Calculated properties

The (100) surface of Sr5In2Bi6 (Pbam) (ending in Bi (out of SrBi) over Sr (out of SrBi2), In, Sr, Bi, SrBi, 2 Bi (out of SrBi2), Sr (out of SrBi) and In) was studied in r2SCAN+rVV10, where its Bi surface-atom displacement along the outward normal, referenced to the slab center equals -0.04 Å.